DFT results

r2SCAN+SOC predicts that a neutral vacancy on the Cu sublattice (V_Cu) (next to 8 Au and 6 Cu) in MgAu₅Cu₄ [P4/mmm] (40-atom cell, μ_i = μ_i(pure element)) (remark: doubtful: it includes the strain energy of another functional's geometry) has an E_f of 0.6 eV.
hybrid DFT (HSE06) predicts that a neutral Ti vacancy in TiPd9Al2 [P4/mmm] (48-atom cell, from the pure elements) (remark: doubtful: it includes the strain energy of another functional's geometry) has an E_f of 3.6 eV.
hybrid DFT (HSE06) gives a neutral vacancy on the Mg sublattice (V_Mg) (site 1 of 2) in Mg₂IrCuO₆ [R3] (40-atom cell, μ_i = μ_i(pure element)) (remark: doubtful: it includes the strain energy of another functional's geometry) an E_f of 7.1 eV.
SevenNet-l3i5 (machine-learned potential) gives a neutral vacancy on the Se sublattice (v_Se) (next to 2 Mn and 2 V) in VMn₂Se₃ [Pm] (24-atom cell, μ_i = μ_i(pure element)) (remark: doubtful: it includes the strain energy of another functional's geometry) an E_f of 3.8 eV.
optB88-vdW gives a neutral Au-on-Sb antisite (Au_Sb) (site 3 of 3) in Au₅Sb₃ [Pmm2] (32-atom supercell, Au-rich conditions) (remark: doubtful: it includes the strain energy of another functional's geometry) an E_f of 0.2 eV.
PET-MAD-S 1.6 (machine-learned potential) predicts that a neutral vacancy on the Ga sublattice (V_Ga) (next to 7 Rh and 1 Ru) in RuRh₂Ga₃ [P3̄m1] (36-atom cell, μ_i = μ_i(pure element)) has an E_f of 2.1 eV.
hybrid DFT (HSE06) predicts that a neutral Pb-on-Zr antisite (Pb_Zr) (17-fold site) in Zr₅Pb₃O [P6₃/mcm] (36-atom cell, μ_i = μ_i(pure element)) (remark: doubtful: it includes the strain energy of another functional's geometry) has an E_f of 2.2 eV.
DFT (PBEsol) predicts that a neutral vacancy on the Mo sublattice (v_Mo) in V₃Mo₃Sn₂ [R32] (32-atom cell, μ_i = μ_i(pure element)) has an E_f of 2.6 eV.